First-principles data

r2SCAN+rVV10 with HSE06 band edges run on InVO4(001) [Cmcm] covered by LuS(100) [Fm-3m] (remark: this method failed a lab check: a barrier's change between two metals on one substrate) finished: Schottky barrier Φ_n = 0.393 eV, Schottky barrier Φ_p = 4.26 eV
r2SCAN+rVV10 with HSE06 band edges run on In(101) on TiO2(110) (brookite type) finished: Schottky barrier Φ_n = 0.344 eV
r2SCAN+rVV10 with HSE06 band edges run on Al2O3(0001) [R-3c] covered by Zr5Ge3(0001) [P63/mcm] (remark: this method failed a lab check: a barrier's change between two metals on one substrate) finished: Schottky barrier Φ_n = 3.66 eV, Schottky barrier Φ_p = 4.54 eV
r2SCAN+rVV10 with HSE06 band edges run on LiO(10-10) [P63/mmc] covered by TiAlN2(110) [P4/mmm] [rock salt (100)] (remark: this method failed a lab check: a barrier's change between two metals on one substrate) finished: Schottky barrier Φ_n = 2.52 eV, Schottky barrier Φ_p = 1.84 eV
r2SCAN+rVV10 with HSE06 band edges run on Co(0001) on rock salt-type MgO(001) finished: Schottky barrier Φ_n = 3.46 eV
r2SCAN+rVV10 with HSE06 band edges run on P6422 TaSi2(10-10) on P21/c LaVO4(001) (remark: this method failed a lab check: a barrier's change between two metals on one substrate) finished: Schottky barrier Φ_n = 0.667 eV, Schottky barrier Φ_p = 4.45 eV
r2SCAN+rVV10 with HSE06 band edges run on monolayer MoSi2N4 on As(0001) (remark: this method failed a lab check: a barrier's change between two contacts, against spectra) finished: Schottky barrier Φ_n = 0.871 eV, Schottky barrier Φ_p = 1.51 eV
r2SCAN with HSE06 band edges run on TaC/InP(110) contact (remark: this method failed a lab check: a barrier's change between two contacts on one III–V crystal; this method failed a lab check: a barrier's change between two nitrides or other such compounds on Si or Ge) finished: Schottky barrier Φ_n = -0.00160 eV, Schottky barrier Φ_p = 1.34 eV